DFT results

formula & symmetry & case & functional & remark & result \\
\hline
Mn2LaSiN & Cmcm, no. 63 & - & GGA-PBEsol & not the ground state & longitudinal wave speed cL in a polycrystal 6.187 km/s; vt (polycrystal) 3.381 km/s; Debye temperature (elastic) 465.2 K \\
(001) Zr6NO2 surface & Pnnm, no. 58 & 19.4 Å slab & GGA-PBEsol & - & work function Φ 3.02 eV \\
LaPO4 & P21/c, no. 14 & neutral La vacancy defect, supercell size: 24 atoms, reference: pure elements & HSE & doubtful: it includes the strain energy of another functional's geometry & energy of formation 16.68 eV \\
CaLaPd4Ga2 & - & (11-20) film, about 9 Å thick & GGA-PBEsol & - & calculated energy band gap 0.00 eV \\
(010) AlGa2NAs2 surface & Cm, no. 8 & 7.5 Å slab & r²SCAN & - & γ_surf 0.64 J m-2 \\
AlAsSe3 & C2/m & neutral Se vacancy (next to 2 As), 30-atom cell, from the pure elements & MACE-MPA-0+D3(BJ) (machine-learned potential) & - & energy of formation 1.27 eV \\
(110) ScRbO2 surface & I-42d, no. 122 & 4.2 Å slab & r²SCAN & - & calculated direct gap Eg,dir 3.019 eV \\
SrAuBi & F-43m & (110) surface, 12.5 Å film & BEEF-vdW & doubtful: it includes the strain energy of another functional's geometry & γ_surf 0.47 J m-2 \\
(001) MnScGe surface & P4/nmm, no. 129 & 6.7 Å slab & LDA & doubtful: it includes the strain energy of another functional's geometry & γ_surf 1.13 J m-2 \\
FeRh2Co & I-4m2 & (100) surface, 3.6 Å film & BLYP & - & total magnetic moment per atom 1.61 μ_B/atom \\
BaAg2BiAs & P4/nmm & (100) surface, 9.4 Å film & GGA-PBEsol & - & calculated energy band gap 0.00 eV \\
V3P & Pm-3n, no. 223 & As on the P site, 1 of 8 replaced & GGA-PBEsol & - & energy of substitution 0.92 eV \\
SnSiO4 & P63mc, no. 186 & - & GGA-PBEsol & doubtful & direction-averaged hole mass mh (harmonic mean) 2.762 m_e \\
SnMg6O8 & Fm-3m, no. 225 & - & PBEsol+SOC & - & calculated largest spacing between adjacent energy levels near the Fermi level 3.873 eV; calculated HOMO-LUMO gap 3.873 eV \\
(110) GaInNAs surface & Pmc21, no. 26 & 9.9 Å slab & r2SCAN+D4 & - & EA 4.43 eV \\
NiB & Cmcm & neutral B vacancy, 24-atom cell & GGA-PBEsol & - & near-Fermi-level density of states (DOS, window half-width ≈ 0.4 eV) 0.350 states/eV per atom \\
AlInSc & P-6m2, no. 187 & neutral Al vacancy defect, supercell size: 36 atoms, reference: pure elements & PET-OMat-S (machine-learned potential) & - & energy of formation 0.60 eV \\
AgCo4Ta & F-43m, no. 216 & neutral Ag-on-Co antisite, 24-atom simulation cell & GGA-PBEsol & doubtful & total spin moment per cell 8.899 μ_B \\
WNi7 & P-6m2 & Fe substituting for Ni (site 2 of 3), 1 in 21 & r²SCAN & - & near-Fermi-level density of states (DOS, window half-width ≈ 0.4 eV) 1.068 states/eV per atom; degree of spin polarisation around EF -23.56 %; total spin moment per cell 4.806 μ_B; maximum atom-resolved spin moment 2.646 μ_B \\
Ag3PtMg2O6 & - & slab cut parallel to the (010) plane, film thickness ca. 14 Å, Miller–Bravais indices {11-20} in the underlying hexagonal lattice & GGA-PBEsol & - & a 5.297 Å; b-axis lattice constant 6.368 Å; mean distance to the closest neighbouring atom 2.008 Å; geometric thickness (center to center of the outermost atoms) 12.13 Å \\
Sc4SiS3 & I4/mmm, no. 139 & P on the S site (site 1 of 2), 1 of 12 replaced & HSE & - & energy of substitution 0.62 eV \\
Al3P2As & Cmc21, no. 36 & Pb on the Al site (site 2 of 3), 1 of 36 replaced & r²SCAN & - & energy of substitution 2.59 eV \\
Ta2Te3 & P21/m, no. 11 & 2D sheet, layer number N = 1 & LDA & - & work function Φ 4.50 eV \\
Mg3Sc4Cu & P4/mmm & - & r²SCAN & - & ΔHf -0.10 eV atom⁻¹ \\
C14 Laves phase Cd2Ca & - & - & optB88-vdW & - & near-Fermi-level density of states (DOS, window half-width ≈ 0.4 eV) 0.478 states/eV per atom \\
Ti5C4N & R-3m, no. 166 & Cl on the C site (site 2 of 2), 1 of 16 replaced & r²SCAN & - & near-Fermi-level density of states (DOS, window half-width ≈ 0.4 eV) 0.261 states/eV per atom \\
GaIn2N3 & P31m, no. 157 & - & r²SCAN & - & 50th-percentile optical transition energy 5.559 eV \\
Al3CuTi2 & P63/mmc, no. 194 & - & MS1 & doubtful: it includes the strain energy of another functional's geometry & ΔHf -0.42 eV atom⁻¹ \\
B2 AlIr & Pm-3m, no. 221 & - & r2SCAN-L & doubtful & near-Fermi-level density of states (DOS, window half-width ≈ 0.4 eV) 0.375 states/eV per atom \\
ZnSnPSb & I212121 & Se substituting for P, 1 in 8 & PBEsol+D3 & doubtful: it includes the strain energy of another functional's geometry & energy of substitution -0.11 eV \\
InSc3Y2N6 & Pmmm, no. 47 & Cd on the In site, 1 of 4 replaced & PET-MAD-S 1.6 (machine-learned potential) & - & energy of substitution 0.60 eV \\
(001) Sn3Sb2As surface & I4/mmm, no. 139 & 17.9 Å slab & r2SCAN+SOC & doubtful: it includes the strain energy of another functional's geometry & γ_surf 0.27 J m-2 \\